La_Hf substitutional defect in the TiN(001)/m-HfO2(010)/TiN(001) heterostructure with 3.7 O/nm² in excess, interface 1, 2.8 Å from the electrode's outermost plane, site with 6 O neighbours, 9.4×10¹³ per cm² | r2SCAN (remark: one site in one model; only its sign was checked against measurements) | shift of the electron barrier (positive if the effective work function rises): 0.26 eV